Computed values

PET-OMat-S (machine-learned potential) gives orthorhombic CoNiPt2 (#47) (Pmmm order with 50% unlike pairs) a V/N of 13.4 Å³ per atom.
SCAN+rVV10 gives orthorhombic Ga4BSbAs4 (#44) (remark: doubtful: it includes the strain energy of another functional's geometry) a formation energy from the elements of -0.14 eV/atom.